Computed values

Gd2PtAl6Si4 (space group R-3m) by DFT (r2SCAN) → energy of formation -0.57 eV/atom
Al2 Ge1 Ni5 (space group Cmmm) by DFT (r2SCAN) → energy of formation -0.46 eV/atom
Nb1 S4 Se2 Ta2 (space group Cm) by r2SCAN+rVV10 → energy of formation -1.13 eV/atom
F6 Mn1 Na1 Rb2 (space group I4/mmm) by hybrid DFT (HSE06) → energy of formation -2.90 eV/atom
Ga2 Se3 (space group P-3m1) by HSE06+D3 → energy of formation -0.55 eV/atom; vs observed: Ga2 Se3 (cubic, F-43m): formation enthalpy = -408.8 kJ/mol (298 K)
Be1 Hg2 Te3 (space group Cmc2_1) by r2SCANh → energy of formation -0.31 eV/atom
Ga2 Mn3 O8 (space group C2/m) by r2SCAN+U → energy of formation -1.97 eV/atom
Ba2 Bi1 Sn2 (space group P4/mbm) by r2SCAN+rVV10 → energy of formation -0.78 eV/atom